Calculated properties

At the GGA-PBEsol level, monoclinic Mg$_2$Cd$_3$ZnO$_6$ (P2/m, no. 10) shows a calculated bandgap energy of 0.18 eV.